Compound & Symmetry & System & Method & Remark & Work function [eV] \\
\hline
L12 Pu$_{3}$Ga(111) surface & - & 10.3 Å thick layer & LDA & not the ground state & 3.58 \\
BaSrCuGe(11$\bar{2}$0) surface & R3m, No. 160 & 6.5 Å thick layer & LDA & - & 2.87 \\